DFT results

crystal; symmetry; case; measured; functional; remark; electron affinity [eV]
Ga3NP2(010) slab; Imm2; film 21.9 angstroms in thickness; -; mBEEF; -; 5.04
ZnBeTe2(010) slab; Pna21; film 8.2 angstroms in thickness; -; PBEsol+U; -; 3.23
AuCs3Ge4(100) slab; Pmmn; film 14.2 angstroms in thickness; -; HISS; -; 1.82
VCa3N3(001) slab; Cmcm; film 10.0 angstroms in thickness; -; DFT-r2SCAN; -; 2.28
GaNa4I5(100) slab; C2/m; film 19.7 angstroms in thickness; -; DFT (LDA); -; 2.56
CuScSe2(11-20) slab; P3m1; film 11.7 angstroms in thickness; -; DFT-PBEsol; -; 3.92
PbMgS2(100) slab; C2/m; film 22.5 angstroms in thickness; -; WC; -; 3.12
Ge2Bi2Se5; Cm; (010) surface, 11.5 Å film; -; HSEsol; -; 3.73
CoLiNa2H6(11-20) slab; P-3m1; film 7.5 angstroms in thickness; -; DFT-PBEsol; -; 2.94
AgCd2AlO4; I-42m; (100) surface, 12.6 Å film; -; HSE12s; doubtful: this k-mesh is coarse for a metal; 6.02
Cs2SrMnBr6; P-3m1; (10-10) surface, 20.0 Å film; -; WC; -; 2.74
Al2InAsSb2(010) slab; Imm2; film 12.9 angstroms in thickness; -; DFT-PBEsol; -; 4.26
SnO; Pca21; sheet, 1 layer; SnO (P4/nmm): electron affinity = 3.8 eV (printed film about 4 nm thick, UPS); r²SCAN+rVV10; -; 2.62
TiCsSeS2(110) slab; P-1; film 10.3 angstroms in thickness; -; DFT-PBEsol; -; 3.70
Al2SbBi; I-42d; (110) surface, 4.4 Å film; -; TASK; -; 3.06
ZrHfS3Se; C2/m; sheet, 2-layer stack; -; MGGAC; -; 5.34